Computed values

ClV⁺ in strained 3C-SiC (side: Sn, back: Sn, ε = (−2, +2, −2)%)
functional: PBE spin-spin tensor
zero-field splitting D: 1597 MHz
rhombic splitting E: 18.4 MHz